Computed values

Calculations on the gas-phase dissociative ionization e⁻ + Cu(dmae)2 → Cu(dmae) + dmae⁺ (rearranged) + 2 e⁻ (dmae: 2-dimethylaminoethoxo) with r2SCAN-D4//ωB97X-D3(BJ) (remark: not checked against measurements) yield a thermodynamic threshold (T = 0 K) of 8.82 eV.
Calculations on the gas-phase dissociative electron attachment e⁻ + Cu(hfac)2 → Cu(hfac) + hfac⁻ (hfac: hexafluoroacetylacetonato) with B2GP-PLYP-D3(BJ)//ωB97X-D3(BJ) (remark: not checked against measurements) yield a thermodynamic threshold (T = 0 K) of -1.33 eV.
Calculations on the gas-phase dissociative ionization e⁻ + SeMe(NEt2) → Se(NEt2)⁺ + CH3 + 2 e⁻ with B2GP-PLYP-D3(BJ)//ωB97X-D3(BJ) (remark: not checked against measurements) yield a thermodynamic threshold (T = 0 K) of 9.51 eV.
With r2SCAN-D4//ωB97X-D3(BJ), we obtain for the gas-phase dissociative ionization e⁻ + Zr(NMe2)3(O2CH) → Zr(NMe2)3⁺ + O2CH + 2 e⁻ (remark: not checked against measurements) a thermodynamic threshold (T = 0 K) of 10.49 eV.
Calculations on the gas-phase dissociative electron attachment e⁻ + ZrH(NHMe)3 → Zr(NHMe)3⁻ + H with CCSD(T)//ωB97X-D3(BJ) (remark: not checked against measurements) yield a thermodynamic threshold (T = 0 K) of 2.88 eV.